hydrogenated amorphous silicon, with 10% H (modelled as H12Si108), reaction Si-Si + CH3OH → Si-OCH3 + H-Si of one molecule with one Si-Si bond, at one 2.47 Å bond picked for a low transition state, with the attacked Si bonded to 4 Si, and the leaving Si to 4 Si at angles of 102°, 104° and 135° to the bond
functional: transition-state theory on r2SCAN+rVV10
remark: not checked against measurements; a learned potential made the glass; other bonds change too; some cells of the glass have a lower form; may be several orders of magnitude too high; the highest of 3 saddles; no tunnelling or back reaction
log10 of the reaction rate per bond in s⁻¹ at 25 °C, in equilibrium with the gas at 1 bar: -3.1